According to r2SCAN ΔSCF, a Hf atom (bonded to 6 O at 1.98 to 2.69 Å and 1 F at 2.13 Å; bonded to the added F; 3.0 Å into the monoclinic HfO2(010) from the electrode's outer plane) at interstitial F (1.9 Å into the monoclinic HfO2(010) from the electrode's outer plane) in a stack of monoclinic HfO₂(010) between platinum(111) electrodes (remark: atoms' shifts narrowly missed their lab check; one small model of the interface; the oxide's binding energies are probably too high) has a ΔEB(Hf 4f) relative to HfF₄ vapor (solid referred to the Fermi level, vapor to the vacuum level) of -9.05 eV.

According to r2SCAN+rVV10, a C atom (in a molecule with no bond to the surface; bonded to 3 C and Ru; one of 2 alike) of intact adsorbed tricarbonyl(2,3-dimethylbutadiene)ruthenium on a-Al₂O₃ functionalized with OH at 7.2 groups/nm² (coverage 0.90 per nm²) (remark: one small patch, and a learned potential made the glass; the surface is metastable, as it has a lower form) has a shortest C-C bond distance of 1.42 Å, a max. C-C bond distance of 1.50 Å, a d(C–Ru) of 2.24 Å and a vertical offset Δz from the highest non-H atom of the pre-adsorption surface of 1.4 Å.

At the rev-vdW-DF2 level, CCH₂CHCCCHCHC(a) → CCH₂CHCC(a) + CHCHC(a) on the iridium (100) surface (remark: not checked against measurements) shows a reaction energy relative to isolated adsorbed species, without coadsorbate interactions of 0.36 eV.

At the harmonic transition-state theory on r2SCAN+rVV10//rev-vdW-DF2 level, the dissociation of SiBrCl₂* into SiBrCl* and Cl* on the Si-terminated HfSi(210) surface (lattice parameters b < c < a) (remark: the same calculation in rev-vdW-DF2 missed its lab check on barriers) shows a log₁₀ of the forward rate constant kf (s⁻¹) at 200 °C of 11.3, a log₁₀ of the forward rate constant kf (s⁻¹) at 300 °C of 11.5, a log₁₀ of the forward rate constant kf (s⁻¹) at 400 °C of 11.7 and a common logarithm of the rate constant of the back reaction in s⁻¹ per site, at 300 °C and unit coverages of 8.3.

At the r2SCAN on HSE06 geometries level, substitutional vanadium on the silicon site adjacent to substitutional chlorine on the carbon site in 4H-carborundum (P6₃mc) (4H polytype, charge 0, spin 1, on the quasi-cubic site of C and the quasi-cubic site of Si, about Cs symmetry, nucleus: V with 4 C at 1.98 to 2.46 Å and 1 Cl at 2.35 Å, part of the defect and with the most spin) (remark: not checked against measurements) shows a ⁵¹V quadrupolar coupling constant of -4.73 MHz.

At the binary-encounter-Bethe (BEB) theory on G0W0 levels//ωB97X-D3(BJ) level, gaseous MoF2(NH2) (name: amidodifluoromolybdenum) (remark: not checked against measurements) shows a total electron-impact ionization cross section Q_ion(70 eV) of 10.1 Å², a total electron-impact ionization cross section Q_ion(100 eV) of 10.3 Å², a total electron-impact ionization cross section Q_ion(200 eV) of 8.83 Å², a total electron-impact ionization cross section Q_ion(500 eV) of 5.54 Å² and a total electron-impact ionization cross section Q_ion(1000 eV) of 3.45 Å².

At the r2SCAN ΔSCF on r2SCAN+rVV10 geometries level, a C atom (in C9H21O3Ti; bonded to 3 H and C; one of 6 alike) of the adsorbed product of the step O-H* + Ti(OiPr)4 → O-Ti(OiPr)3* + iPrOH on hydroxylated wurtzite ZnO(10-10) bearing terminal OH, bridging OH and H₂O at 3.0, 3.0 and 3.0 per nm² respectively (coverage 0.75 per nm²) (remark: its lab check passed, but had no case like this; the product may have lower forms) shows a C 1s core-level binding energy (CLBE, from the surface's pre-adsorption vacuum level, aligned to one measured peak) of 289.60 eV.

According to PBEsol ΔSCF on r2SCAN+rVV10 geometries, an F atom (in F5W; bonded to W; accepting an H bond from O; one of 4 alike) of the adsorbed product of the step O-H* + WF6 → O-WF5* + HF on hydroxylated rutile SnO₂(110) (OH_t 4.7 nm⁻², OH_br 4.7 nm⁻²) (coverage 0.78 per nm²) (remark: its lab check passed, but had no case like this; the product may have lower forms) has a F 1s core-level binding energy (CLBE, from the surface's pre-adsorption vacuum level, aligned to one measured peak) of 690.88 eV.

According to LDA, a bilayer of GaSe-type GaInSe2 (Se-Ga-In-Se from the bottom) in AbbA BccB stacking (sites lettered from the bottom, anions in capitals) (remark: not checked against measurements) has a VB edge position relative to E_vac on the upper side of -5.933 eV and a CBM vs. vacuum (top surface) of -4.894 eV.

According to HISS, Ga on Al's site next to a vacancy of Al in wurtzite AlN (P63mc) (net spin 3 μB at charge 0 and 2 μB at charge -1) has a mass-weighted displacement ΔQ between charge states 0 and -1 of 1.25 amu^½ Å and a largest atomic displacement between the 0 and -1 charge states of 0.12 Å.

According to r2SCAN ΔSCF on r2SCAN+rVV10 geometries, an O atom (in C4H12NO3Si; bonded to 2 O; accepting an H bond from O) of the adsorbed product of the step O-SiH2(NEt2)* + O3 → O-SiH2(NEtCHMe-OOOH)* (earlier: SiH2(NEt2)2 binds at O-H and loses NEt2 as HNEt2) on (101) surface of α-cristobalite SiO₂ with a single-silanol density of 4.9 nm⁻² (coverage 0.61 per nm²) (remark: not checked against measurements; the product may have lower forms; less sure, as electrons probably drifted into a level that the hole pulls down) has a core-level shift of O 1s with respect to the O bonded to 2 O in gaseous O₃ of -6.67 eV and a final-state part of the O 1s core-level shift relative to O bonded to 2 O in gas-phase O₃ of -2.46 eV.

At the PBEsol on rescaled r2SCAN geometries level, a free-standing 1.1 nm thick (100) film of TaN (Fm-3m) (5 atomic layers) (remark: this method missed its lab check on elements' work functions) shows a work function of 3.05 eV.

According to r²SCAN, As on O's site in cubic SrTiO3 (Pm-3m) has a Bader charge on As for defect charge state q = +7 of 2.67 e, a Bader charge on As for defect charge state q = +6 of 2.07 e and a Bader charge on As for defect charge state q = +5 of 1.70 e.

According to optB88-vdW//rev-vdW-DF2, Si3H8 adsorbed on Ru/Si-terminated CsCl-type RuSi(110) precovered with 6.2 CO per nm² (0.97 nm² cell) (remark: the same calculation in rev-vdW-DF2 missed its lab check on clean surfaces; it may split as it lands) has an adsorbate binding energy (negative = attractive) of -1.09 eV.

According to HSE06, an O vacancy near the interface of Al2O3 on As-terminated GaAs(001) (2.5 Å into the amorphous Al2O3 from interface 1, the upper As-terminated (001) face of GaAs against Al2O3, at a site bonded to 3 Al) (remark: one site in one model; this method missed its lab check) has a 27Al isotropic hyperfine interaction at the main spin-bearing atom, charge state +1 of 406.4 MHz.

According to HSE06, interstitial H near the interface of Al2O3 on cation-terminated In0.5Ga0.5As(001) (4.3 Å into the In0.5Ga0.5As from interface 1, the upper cation-terminated (001) face of In0.5Ga0.5As against Al2O3, bonded to 1 As at charge +1, bonded to 1 Ga at charge -1) (remark: one site in one model; one charge is only metastable; its depth differs with its charge; this method missed its lab check; includes rebonding) has a mass-weighted displacement ΔQ between charge states +1 and -1 of 12.2 amu^½ Å.

According to harmonic transition-state theory on RPBE//rev-vdW-DF2, Al(CH₃)₂* + CuCl* -> Al(CH₃)₂Cl* + Cu* on Al/Cu-terminated η2 CuAl (001) (lattice parameters b < c < a) has a log10 k_fwd (s⁻¹ per site, unit coverages) at 200 °C of 10.0, a log10 k_fwd (s⁻¹ per site, unit coverages) at 300 °C of 10.6, a log10 k_fwd (s⁻¹ per site, unit coverages) at 400 °C of 10.9 and a common logarithm of the rate constant of the back reaction in s⁻¹ per site, at 300 °C and unit coverages of 10.8.

At the LAK on r2SCAN geometries level, an O atom (bonded to 3 In and 1 Zn; 2.73 Å from the defect) at an O vacancy holding two H (charge +2; as one H on metal and a hydroxyl; the missing O was bonded to 2 In and 2 Zn; nearest metals Zn at 2.2 Å, In at 2.2 Å, Zn at 2.3 Å, In at 2.6 Å and In at 2.9 Å) in amorphous indium-zinc oxide (2:1 In:Zn) (remark: such values missed their lab check; a learned potential made the glass; includes a lasting rearrangement of the glass) shows a ¹⁷O quadrupolar coupling constant C_Q of 1.48 MHz.

According to r2SCAN+rVV10, Zr(NEtMe)4 adsorbed on chlorinated rutile TiO2(110), with 2.6 terminal Cl and 2.6 bridging Cl per nm² (coverage 0.44 per nm², intact) (remark: the gap nearly closes, so it's sensitive to the cell and method) has a total Bader charge summed over the adsorbate atoms, net of nuclear charge of 0.92 e, a change in vacuum level on adsorption of -1.32 eV and an absolute net spin population of the adsorbate from Hirshfeld analysis of 0.94 μB.

At the r2SCAN on r2SCAN+rVV10 geometries level, an O atom (bonded to C, and to In of the surface) of intact adsorbed acetic acid on In₂O₃(111) (bixbyite, clean surface) (coverage 0.56 per nm²) (remark: at best metastable, as a reacted form is lower) shows a Bader atomic charge q(O) in the electronic ground state of -1.23 e, a Bader charge on core-ionised O, counting the hole's positive charge of -0.72 e and a Bader electrons gained by the adsorbate upon core-hole creation (overestimates the charge transfer) of 0.35.

At the HSE06 level, substitutional potassium on the gallium site in beta-gallium sesquioxide (C2/m) (charge +1, spin 3/2, on the Ga site with 4 O at a mean 1.84 Å, about C1 symmetry, nucleus: O with 2 Ga at 1.86 to 1.88 Å and 1 K at 2.31 Å, 3.84 Å from the atom with the most spin) (remark: a lower, rearranged state exists) shows a ¹⁷O isotropic hyperfine coupling constant of -19.8 MHz, an A_dip(¹⁷O) (A∥ = A_iso + 2A_dip) of -36.2 MHz, an integrated spin magnetization in the atom's Voronoi volume of 0.687 electrons, a s-projected spin magnetization within the atom's PAW sphere of 0.012 electrons and a p-projected spin magnetization within the atom's PAW sphere of 0.574 electrons.

At the transition-state theory with Eckart tunneling on ωB97M-V//ωB97X-D3(BJ) level, the gas-phase protolysis MoO2(acac)2 + H2O2 → MoO2(acac)(OOH) + Hacac (Hacac: acetylacetone (enol), acac: acetylacetonate) (remark: this method missed its lab check on rates) shows a log₁₀[k∞(100 °C)/(cm³ molec⁻¹ s⁻¹)] of -15.4, a log₁₀[k∞(200 °C)/(cm³ molec⁻¹ s⁻¹)] of -15.2, a log₁₀[k∞(300 °C)/(cm³ molec⁻¹ s⁻¹)] of -15.1 and a log₁₀[k∞(400 °C)/(cm³ molec⁻¹ s⁻¹)] of -15.0.

At the HSE06 on r2SCAN geometries level, a Zn atom (bonded to 4 O; 3.97 Å from the defect) at an O vacancy (charge +2; the missing O was bonded to 1 In, 1 Ga and 1 Zn; nearest metals Zn at 2.7 Å, Zn at 2.7 Å, Ga at 2.8 Å, In at 3.1 Å and Ga at 3.6 Å) in amorphous In-Ga-Zn oxide (In:Ga:Zn = 2:1:2) (remark: such values missed their lab check; a learned potential made the glass; includes a lasting rearrangement of the glass) shows a ⁶⁷Zn quadrupolar coupling constant C_Q of -14.0 MHz.

According to PBEsol, iron in an interstitial position in baddeleyite (zirconium(IV) oxide) (charge +3, 3 unpaired electrons) has an on-site IFC of Fe (softest axis) of 8.6 eV/Å², a middle eigenvalue of the on-site force-constant matrix of Fe of 33.6 eV/Å² and a largest eigenvalue of the on-site force-constant matrix of Fe of 37.3 eV/Å².